Pb4HfZrTi2O12 (space group I4mm) by PBEsol -> harmonic mean of the directional hole effective masses 0.515 m0, ΔE_mix vs. P4mm Pb2ZrTiO6 and P4mm Pb2HfTiO6 0.255 meV atom⁻¹
perovskite potassium trifluoronickelate (space group Pm-3m), Bi_Ni defect, 1 in 6 by SCAN (remark: doubtful: the moment doesn't fit the electron count, so bands are partly filled on this k-mesh) -> calculated widest DOS gap near the Fermi level EF 3.053 eV, calculated energy gap between occupied and unoccupied states 0.000 eV [experiment: undoped KNiF3 (cubic perovskite, Pm-3m): band gap 6.2 eV (approximate value)]
Pt2GeSi (space group P21/m), (010) surface, 3.6 Å film by PET-OMat-S (machine-learned potential) -> surface formation energy 0.8 J m-2
Mo-Ru compound MoRu (space group P-6m2), Au_Ru defect, 1 in 18 by PBE -> near-Fermi-level density of states (DOS, window half-width ≈ 0.4 eV) 0.900 states/eV per atom
Sn4Se3S5 (space group Cm), 2D slab, 1 layer by HSE06@PBE (remark: doubtful) -> electron affinity 5.1 eV
AlB2-type NbB2 (space group P6/mmm) by PBEsol -> near-Fermi-level density of states (DOS, window half-width ≈ 0.4 eV) 0.322 states/eV per atom
corundum-type gallia by SCAN (remark: doubtful: it includes the strain energy of another functional's geometry) -> formation energy -2.1 eV/atom [experiment: Ga2O3 (β, C2/m): formation enthalpy -260.3 kcal/mol, or -2.258 eV/atom (298 K)]
TiBeCTe(11-20) surface (space group R3m), 10.0 Å film by PBEsol (remark: doubtful: the cells may differ in a second way, such as a distortion that only some of them made, so their differences needn't come from the stated change) -> mean distance to the closest neighbouring atom 2.024 Å, slab thickness between the outermost nuclei 11.06 Å, min. internuclear distance 1.715 Å